Calculated properties

- trigonal Ge6STe5 (No. 164): optB86b-vdW (remark: doubtful: it includes the strain energy of another functional's geometry) formation energy -0.16 eV/atom
- tetragonal K3InBr4 (No. 139): PET-OMat-S (machine-learned potential) formation energy -1.61 eV/atom
- La2Ir2Cu (Immm): DFT-PBEsol formation energy -0.51 eV/atom
- KNaTl2Cl4 (P2/m): mBEEF formation energy -1.65 eV/atom